C18H16N14O2Zn in P-1 / r²SCAN+rVV10 shifted to the HSE06 gap / long-wavelength refractive index: 1.87 / optical permittivity ε_opt: 3.49 / n at 589 nm: 1.93 / birefringence in the long-wavelength limit: 0.552 / double refraction for 589 nm light: 0.651 / Abbe number: 17
Ba2La2Mn4O11 in Cmmm / r²SCAN+U shifted to the HSE06 gap / long-wavelength refractive index: 2.35 / optical permittivity ε_opt: 5.50 / n at 589 nm: 2.60 / birefringence in the long-wavelength limit: 0.092 / double refraction for 589 nm light: 0.211 / photon energy at which the direct absorption coefficient reaches 1 μm⁻¹: 2.44 eV